- LaYSc2Au4Ga4 (C2/m, no. 12): r²SCAN+D3(BJ)-ATM heat of formation -0.87 eV per atom
- TaNbCSn (P-3m1, no. 164): rev-vdW-DF2 (remark: doubtful: it includes the strain energy of another functional's geometry) heat of formation -0.39 eV per atom
- ordered Ga0.2Al0.8P0.4As0.6 (Imm2, no. 44): r²SCAN heat of formation -0.63 eV per atom
- V2B (I4/mcm, no. 140): r²SCAN heat of formation -0.61 eV per atom